Calculated properties

Compound  System  Theory  Remark  Piezoelectric charge coefficient (d33) [pm/V]  Piezoelectric charge coefficient (d31) [pm/V]  Piezoelectric charge coefficient (d32) [pm/V]  Piezoelectric charge coefficient (d15) [pm/V]  Piezoelectric charge coefficient (d24) [pm/V]
Pca2₁ ZrO2 with 6.25% Al on cation sites and 3.12% Cl on anion sites  stress-free, one quasi-random Zr30Al2O62Cl2 cell, single domain, axis 1 the long one and 3 along the polarization as counted from fluorite  r2SCAN  not checked against measurements; uncertain, as one strain is very soft  -2.5  -10.0  -3.1  -10.2  6.1